DFT results

Within r2SCAN on r2SCAN+rVV10 geometries, a Mo atom (bonded to O and 4 Cl, and to O of the surface) of intact adsorbed MoOCl4 on bare TiO2 anatase (101) surface (coverage = 0.86/nm2) (remark: partly dissociated, with a bond stretched by over 18%; at best metastable, as a reacted form is lower) is found to have a Bader charge of Mo (ground state) of 2.48 e.

Within r2SCAN on r2SCAN+rVV10 geometries, a Mo atom (bonded to 6 F, and to N of the surface) of intact adsorbed MoF6 on bare GaN(10-10) (coverage 1.01 per nm²) (remark: less sure, as electrons probably drifted into a level that the hole pulls down) is found to have a Bader charge of Mo (with the core hole, counting its charge) of 2.53 e and an adsorbate's gain of Bader electrons with the core hole (which overstates the charge transfer) of 0.91.